First-principles data

## gaseous Zn(vinyl)2, name: divinylzinc
binary-encounter-Bethe (BEB) theory on G0W0 levels//ωB97X-D3(BJ) results
remark: not checked against measurements
total electron-impact ionization cross section at 10 eV: 0.0276 Å²
total electron-impact ionization cross section at 12 eV: 0.880 Å²
total electron-impact ionization cross section at 15 eV: 2.41 Å²
total electron-impact ionization cross section at 20 eV: 5.19 Å²
total electron-impact ionization cross section at 30 eV: 9.24 Å²
total electron-impact ionization cross section at 50 eV: 12.6 Å²

## SnGeSSe in SnS-type monolayer form, Ge and Se up, Sn and S down, initialized with a polar distortion and relaxed
HSE06 on r²SCAN+rVV10 geometries results
remark: not checked against measurements
in-plane 2D polarization: 419 pC/m
electrostatic potential step (vacuum above minus below): -0.451 V
effective charge of a metal atom over its polar displacement: 4.5 e